Computed values

Compound  Space group  Case  Functional  Largest lasting moment of a d shell in the paramagnet [μB]  Largest instantaneous moment of a d shell [μB]  Mass enhancement of the quasiparticles
cubic WCr3  Fm-3m  (110) surface plane, 8.2 Å thin film  PBEsol+DMFT  0.520  2.202  1.335